First-principles data

- barium calcium arsenide (BaCa$_{2}$As$_{2}$) (P-3m1), using the BaCa$_{2}$P$_{2}$ cell parameters: HSE calculated E$_{g}$ 2.06 eV
- Ca2SbN3 (C2/c): HSEsol+SOC calculated E$_{g}$ 2.55 eV
- Mg$_{3}$SeTe$_{3}$Zn (Cm), -1.5% biaxial strain parallel to (100): DSH calculated E$_{g}$ 3.12 eV
- wolframite indium tantalate, -1% biaxial strain parallel to (001): HSE12s calculated E$_{g}$ 5.81 eV
- beryllium copper phosphide (BeCuP) (R-3m): r²SCAN calculated E$_{g}$ 1.02 eV
- Ti2CuPd5 (I4/mmm), -1.2% biaxial strain in the (001) plane: TASK calculated E$_{g}$ 0.00 eV
- barium strontium beryllium arsenide (BaSrBeAs$_{2}$) (Cm): GGA-PBEsol calculated E$_{g}$ 0.00 eV
- lanthanum manganese cobalt phosphide (LaMnCoP$_{2}$) (I-4m2): r²SCAN calculated E$_{g}$ 0.00 eV
- Sc6As2PSe3 (C2/m), +1.2% uniaxial strain along [100]: HSE03 calculated E$_{g}$ 0.00 eV
- Ba$_{3}$S$_{2}$Se (P-3m1), using the Pb$_{3}$S$_{2}$Se cell parameters: HSE calculated E$_{g}$ 2.37 eV
- Ti$_{3}$Ag intermetallic (Pm-3n), -2% biaxial strain parallel to (001): GGA-PBEsol calculated E$_{g}$ 0.00 eV
- cesium gallium sulfide (CsGaS$_{2}$) (I4/mcm): HSE calculated E$_{g}$ 3.79 eV